Calculations on a sheet of ScPoBr (Pmmn) (2 layers) with r²SCAN+D3(BJ) yield an EA of 4.4 eV. With HLE17, we obtain for K4Mg4As2BiSb (I4mm, No. 107) an effective mass of electrons of 0.20 m₀. Calculations on a N-for-O substitution (next to 1 Zr) in SrLa2ZrO6 (R3, No. 146) (16.7% N substitution) with DFT (LDA) yield a net μ_spin per cell of 1 μ_B and a maximum local spin moment of 0.621 μ_B. Calculations on a neutral Sn-site vacancy in Zr5Sn3S (P6_3/mcm, No. 193) (supercell of 36 atoms) with DFT-r2SCAN yield an electronic DOS in a window of about ±0.4 eV centered on the Fermi energy of 0.543 states/eV per atom. With DFT-PBEsol, we obtain for the (11-20) surface of La5As4Bi (R-3m) (6.5 Å film) a surface energy γ of 1.2 J/m^2. Calculations on a N-for-B substitution in alpha-MoB2 (1 of 16 replaced) with DFT-HSE06 yield an electronic DOS in a window of about ±0.4 eV centered on the Fermi energy of 0.261 states/eV per atom. Calculations on a 2D sheet of Cu2MoSe4 (I-42m, No. 121) (3-layer) with DFT-r2SCAN yield an EA of 4.4 eV. Calculations on a (11-20) slab of Ga2Al2P3As (P3m1, No. 156) (3.9 Å thick) with DFT-r2SCAN yield an ionization potential (IP) of 6.0 eV. With DFT-PBEsol, we obtain for a (010) slab of Ba2SiO2S2 (P2_1/m, No. 11) (15.1 Å thick) a surface energy γ of 0.5 J/m^2. With rev-vdW-DF2, we obtain for a neutral Al interstitial in HfCrAlC (P-6m2) (32-atom cell) (remark: doubtful) a net μ_spin per cell of 12.02 μ_B. Calculations on a (311) slab of L12 Pt3Ag (5.9 Å thick) with DFT-PBEsol yield an electronic DOS in a window of about ±0.2 eV centered on the Fermi energy of 1.185 states/eV per atom. With DFT-HSE06, we obtain for W substituting for Sc in ScZn2 (P-62m) (1 in 9) an electronic DOS in a window of about ±0.4 eV centered on the Fermi energy of 0.368 states/eV per atom. With DFT-r2SCAN, we obtain for a (101) slab of ThAsS (P4/nmm, No. 129) (14.3 Å thick) an electronic DOS in a window of about ±0.2 eV centered on the Fermi energy of 0.350 states/eV per atom. Calculations on a (10-10) slab of PbAl2ZrO6 (P-3m1, No. 164) (11.9 Å thick) with HSEsol yield a calculated band-gap energy of 3.1 eV. With DFT-PBEsol, we obtain for a (100) slab of Ag2HgGeSe4 (I-42m, No. 121) (11.8 Å thick) a calculated minimum direct band gap of 0.908 eV. With DFT (LDA), we obtain for Rb3OI (P6_3/mmc, No. 194) a calculated largest energy gap near the Fermi level of 0.831 eV and a calculated occupied-unoccupied gap of 0.831 eV.